DFT results

Calculations on the reaction RuO4 → RuO3* + O* at a full inhibitor layer of 1,2,4-triazole (bound by triazole → C2H2N3* + ½ H2; 5.6 per nm²), less one molecule per cell, on clean TiN(100) surface (lateral cell area 1.78 nm², under 10 Pa of gas) with transition-state theory on r²SCAN+rVV10 (remark: not checked against measurements; from a constrained structure, not a true saddle; the product can fall back, so it assumes a further step that takes 1 s; with estimated vibrations) yield a base-10 logarithm of the per-site net rate in s⁻¹ at 150 °C, assuming no competing reactions of -5.2, a base-10 logarithm of the per-site net rate in s⁻¹ at 250 °C, assuming no competing reactions of -4.1 and a base-10 logarithm of the per-site net rate in s⁻¹ at 350 °C, assuming no competing reactions of -3.3.
Calculations on a nitrogen-site vacancy paired with a silicon-site vacancy in sinoite (Si$_{2}$N$_{2}$O) (charge 0, spin 1/2, about C1 symmetry, nucleus: O with 2 Si at 1.63 Å, 2.62 Å from the atom with the most spin) with HSE06 yield an integrated p spin density inside the atomic PAW sphere of 0.036 electrons.
Calculations on CH$_{2}$C(O)CHC(CH$_{2}$)O* + O* → CH$_{2}$C(O)CHC(CH)O* + OH* on Ru(10$\bar{1}$1) with harmonic transition-state theory on optB88-vdW//rev-vdW-DF2 (remark: the same calculation in rev-vdW-DF2 missed its lab check on barriers) yield a log10(k$_{f}$/s⁻¹) at 200 °C, per site at unit coverages of -4.8, a log10(k$_{f}$/s⁻¹) at 300 °C, per site at unit coverages of -1.7, a log10(k$_{f}$/s⁻¹) at 400 °C, per site at unit coverages of 0.5 and a base-10 logarithm of the per-site reverse rate constant in s⁻¹ at 300 °C and unit coverages of 4.7.
Calculations on an O atom (bonded to 1 In and 2 Ga; 3.11 Å from the defect) at an O vacancy (charge 0; the missing O was bonded to 2 In, 1 Ga and 1 Zn; nearest metals Ga at 1.5 Å, Zn at 2.2 Å, In at 2.3 Å, In at 2.8 Å and Ga at 3.3 Å) in a-InGaZnO$_{4}$ (cooling rate 270 K/ps) with HSE06 on r²SCAN geometries (remark: such values missed their lab check; a learned potential made the glass) yield a ¹⁷O NMR quadrupolar coupling parameter C_Q of 4.90 MHz.
With r²SCAN+rVV10, we obtain for tricarbonyl(cycloheptatriene)molybdenum adsorbed on clean Mo(110) (1.12 nm² of surface per supercell) (remark: the adsorbed molecule has a nearly broken bond) an energy change on adsorption of the intact molecule (negative if bound) of -5.95 eV.
Calculations on a Ga atom (neighbours O at 1.83, 1.84 and 1.92 Å; H at 1.60 Å; nearest metal Ga at 2.97 Å; 1.6 Å from the defect) at an O vacancy holding one H (charge +1; as H on metal; the missing O was bonded to 1 In, 1 Ga and 1 Zn; nearest metals Ga at 1.6 Å, In at 2.1 Å, Zn at 2.4 Å, Zn at 3.2 Å and Zn at 3.3 Å) in amorphous In-Ga-Zn-O (In:Ga:Zn = 1:1:2) with r2SCAN (remark: such values missed their lab check; a learned potential made the glass) yield a ⁷¹Ga quadrupolar coupling constant C_Q of 18.2 MHz and an electric-field-gradient (EFG) asymmetry η of 0.58.
With r²SCAN+rVV10, we obtain for the reaction H* + H* → H2(g) (recombinative desorption) at two bonded surface atoms (Al-H and N-H) on otherwise clean GaN(10$\bar{1}$0) surface (slab model with a 1.32 nm² lateral cell) a d(H–H) at the TS (bond formed) of 0.94 Å, a TS bond length of the Al–H bond that is cleaved of 1.82 Å, a TS bond length of the N–H bond that is cleaved of 1.56 Å and a lower bound on ν‡ (imaginary mode, absolute value) of 969 cm^-1.
Calculations on an isolated Ru adatom on Cu(111) covered with 0.25 ML of N with r²SCAN+rVV10 (remark: the adatom is metastable, as it's lower once it enters or rearranges the surface; the added element's arrangement is assumed) yield a nearest-neighbour distance to N at the preferred adsorption site of 1.80 Å, an elevation above the unadsorbed surface's outermost atom at the energetically lowest site of 1.09 Å, a Bader partial charge at the energetically preferred site of 1.25 e and an adatom spin moment magnitude (Hirshfeld) at the preferred adsorption site of 0.57 μB.
With r²SCAN+rVV10, we obtain for initially bare Si0.5Ge0.5(100), with buckled dimers (p(2×2)), after adsorbing 3.3 Br per nm² (1.23 nm² cell) (remark: one random arrangement of the alloy) a q_Si from Bader analysis before modification, averaged over surface Si that will bond to 1 added Br of 0.03 e, a mean Bader charge of surface Si bonded to 1 added Br, after modification of 0.72 e, a bond distance before modification, averaged over the intact back bonds to the Ge and Si neighbors of surface Si that goes on to bind 1 added Br of 2.382 Å and a bond distance averaged over the intact back bonds from surface Si carrying 1 added Br to its Ge and Si neighbors, after modification of 2.422 Å.
With ωB97M-V/SMD//B3LYP-D4, we obtain for the aqueous cleavage of the Si-Si bond of Si(SiH3)(PH2)(OH)-SiH3 (a cluster model of silicon with phosphorus) by OH⁻ (extra explicit waters: 3, etchant: 1 M, mechanism: associative) (remark: this method missed its lab check) a free energy of activation ΔG$_{act}$ (25 °C, max. rise from reactants or any prior minimum) of 58.1 kJ/mol, a common logarithm of the transition-state theory (TST) rate per bond per second in 1 molar etchant at 25 °C of 2.6 and a log_10 of the per-bond second-order Eyring rate constant (M⁻¹ s⁻¹) at 25 °C in the dilute limit of 5.7.
Calculations on the breaking of the Ga-N bond in a cluster model of GaN, Ga(OH)$_{2}$(H$_{2}$O)-NHGa(OH)$_{2}$(H$_{2}$O), on reaction with HCl in the aqueous phase (pathway with the new ligand coordinating to the metal first, 3 additional explicit waters, preformed etchant complex at 1 mol/L) with PBE0-D3(BJ)/SMD//B3LYP-D4 (remark: this method missed its lab check; the metal has fewer neighbors than in many solids, so may react far more easily than its film; the metal may hold too few waters; ωB97M-V's barriers on metals are below measured ones; forms with a further bridge, which can be much lower, were left out) yield a free energy of activation ΔG$_{act}$ (25 °C, max. rise from reactants or any prior minimum) of 60.7 kJ/mol and a log10 of the reaction rate per bond in 1/s from the Eyring equation at 25 °C with the preassociated etchant complex at 1 M of 2.2.
Calculations on the reaction aniline → NHPh* + H* (by N-H scission, opening one of the surface's Si-O bonds) on methylated amorphous SiO$_{2}$ with 2.8 Si-CH$_{3}$/nm² and 1.4 OH/nm² (model of SiOCH) (1.45 nm² of surface per supercell) with HSE06-D3(BJ)//r²SCAN+rVV10 (remark: r2SCAN+rVV10 missed its lab check on barriers; one patch of a glass that a learned potential made; the slab may have a lower form) yield a transition-state energy relative to the adsorbed state of 1.48 eV and a TS energy relative to separated reactants of 0.43 eV.
With r²SCAN on r²SCAN+rVV10 geometries, we obtain for a Mo atom (in F5Mo; bonded to 5 F, and to Al of the surface) of the adsorbed product of the step MoF6 → MoF5* + F* on clean Al(111) (θ = 0.91 nm⁻²) (remark: the product may have lower forms) a Bader charge on Mo in the ground state of 1.57 e, a final-state partial charge on Mo from Bader analysis, including the charge of the core hole of 1.21 e, a ground-state local spin moment of Mo of 2.21 μB, a site-resolved Mo spin moment after core-hole creation of 1.39 μB and a Bader electrons gained by the adsorbate upon core-hole creation (overestimates the charge transfer) of 1.24.
With HSE06, we obtain for iron in an interstitial position in beta-Si$_{3}$N$_{4}$ (charge -2, spin 1, about Cs symmetry, nucleus: Fe with 4 Si at 2.29 to 2.42 Å and 3 N at 2.37 to 2.45 Å, part of the defect and with the most spin) (remark: transition-metal guests' couplings missed their lab check; the orbital term is left out, and may be large) a principal component of the ⁵⁷Fe hyperfine tensor (smallest in absolute value) of 21.7 MHz, a ⁵⁷Fe hyperfine principal value of intermediate magnitude of 21.7 MHz, a largest-magnitude principal value of the ⁵⁷Fe hyperfine tensor of 27.8 MHz and a core contribution to A$_{iso}$(⁵⁷Fe) of -37.6 MHz.
With PBE0-D3(BJ)//ωB97X-D3(BJ), we obtain for the gas-phase dissociation Rh(Me-amd)(C2H4) → Rh(C2H4) + Me-amd (Me-amd: N,N'-dimethylacetamidinato) (remark: not checked against measurements) a bond dissociation energy at 0 K of 3.02 eV.
Calculations on the polar Pca2₁ phase of Hf$_{0.5}$Zr$_{0.5}$O$_{2}$ with 6.25 cat.% Al and compensating vacancies on 1.56% of O sites (Hf$_{15}$Zr$_{15}$Al$_{2}$O$_{63}$ SQS supercell, one configuration, matched to the polar phase's (111) plane at +2% biaxial strain, own lowest-energy orientation) with r²SCAN+rVV10 yield an average effective coordination number of O of 3.2 and a mean interatomic distance from O to its bonded neighbors of 2.117 Å.
Calculations on yttrium- and titanium-doped Pca2_1 ZrO$_{2}$ with the two dopants on 12.5% and 6.25% of the cation sites respectively and 3.12% of the O sites vacant for charge compensation (fully relaxed, single Zr$_{26}$Y$_{4}$Ti$_{2}$O$_{62}$ SQS) with r²SCAN+rVV10 (remark: not checked against measurements; the polar phase is strongly distorted) yield a B$_{H}$ of 205 GPa and a G$_{H}$ of 88 GPa.
Calculations on a sulfur-on-nitrogen substitution in wurtzite AlN (space group No. 186) (charge +1, atom: N with 4 Al at 1.91 to 1.93 Å, 4.9 Å from the defect) with r2SCAN yield a ground-state Bader charge of N of -2.41 e and a Bader charge difference Δq of N (defective minus pristine crystal) of -0.01 e.
Calculations on [Sn(NH$_{3}$)(H$_{2}$O)$_{5}$]²⁺(aq) (distorted pentagonal pyramidal, singlet) with B3LYP-D4/C-PCM with no outer waters yield an internuclear distance between the most positively charged H and the O bonded to it of 0.971 Å, a zero-point energy (ZPE) of 413.9 kJ/mol and a coordination number of tin of 6.
With LAK on r²SCAN geometries, we obtain for a Zn atom (neighbours O at 1.97, 2.02, 2.03, 2.22 and 2.35 Å; H at 1.88 Å; nearest metal Zn at 2.99 Å; 1.88 Å from the defect) at interstitial H (charge 0; as H on metal; nearest metals Zn at 1.8 Å, Zn at 1.9 Å, Zn at 2.9 Å, Zn at 2.9 Å and Ga at 3.2 Å) in amorphous In-Ga-Zn oxide (In:Ga:Zn = 1:1:4) (remark: a learned potential made the glass; this form is never the stable one in HSE06) a N$_{s}$↑ − N$_{s}$↓ in the atom's PAW sphere of -0.009 electrons, a p component of the local spin magnetization in the PAW sphere of -0.005 electrons and a d-projected spin population within the atomic PAW sphere of 0.049 electrons.
With r2SCAN, we obtain for the stack of N-terminated rock-salt TaN(111) (bottom) and fcc Ir(111) (top) (sequence from the lowest layer up, 3:4 near-coincidence of surface cells, strains within 0.5%, 30° rotation between one crystal's close-packed rows and the next's) (remark: an idealized interface) an interlayer spacing (between the lower TaN and the upper Ir) of 1.92 Å, a shortest N–Ir bond length across the TaN(bottom)/Ir(top) interface of 2.02 Å and a shortest Ta–Ir bond length across the TaN(bottom)/Ir(top) interface of 2.77 Å.
With binary-encounter-Bethe (BEB) theory on Hartree-Fock orbitals with an ωB97M-V threshold, we obtain for gaseous Si(OH) (name: hydroxosilicon) (remark: not checked against measurements) a Maxwellian-averaged ionization rate coefficient at an electron temperature of 2 eV of 8.5e-16 m³/s, a Maxwellian-averaged ionization rate coefficient at an electron temperature of 3 eV of 3.8e-15 m³/s, a Maxwellian-averaged ionization rate coefficient at an electron temperature of 5 eV of 1.5e-14 m³/s and a Maxwellian-averaged ionization rate coefficient at an electron temperature of 10 eV of 5.4e-14 m³/s.
With r2SCAN, we obtain for the Cl_Ni substitution at the CSL Σ5 (210)[001] symmetric tilt boundary in CaF2-structured NiSi$_{2}$ (solute at its minimum-energy site, area per solute 1.30 nm²) a closest Cl-Si separation at the solute atom of 2.07 Å, a Bader partial charge of the Cl impurity atom of -0.86 e and an atomic volume of the Cl solute (Voronoi) of 19.5 Å³.
With r²SCAN + a Boltzmann size-effect model, we obtain for C49 HfSi$_{2}$ (space group No. 63) ((100) single crystal, transport along [001], fully diffuse surface scattering (p = 0)) (remark: not checked against measurements; its bulk resistivity comes from a calculation that missed its lab check) a thin-film resistivity at 295 K and 5 nm thickness of 28.5 μΩ·cm, a thin-film resistivity at 295 K and 10 nm thickness of 20.7 μΩ·cm and a thin-film resistivity at 295 K and 20 nm thickness of 16.3 μΩ·cm.